Computed values

crystal & symmetry & case & theory & remark & result \\
\hline
SnGeSe2 & Pmn21 & - & HSE & doubtful: it includes the strain energy of another functional's geometry & configurational energy (P21/c ordering taken as zero) 3.988 meV atom⁻¹ \\
TiNi$_7$ & P-6m2, #187 & fixed VNi$_7$ cell & LDA & - & maximum local spin moment 0.207 μB \\
Pb$_5$S$_2$SeTe$_2$ & I4mm, #107 & pressure: 2 GPa & r²SCAN & - & directional harmonic mean hole mass ⟨1/m$_h$*⟩⁻¹ 0.175 m0 \\
Li7BiO6 & R3 & - & rVV10 & doubtful & directional harmonic mean hole mass ⟨1/m$_h$*⟩⁻¹ 2.848 m0 \\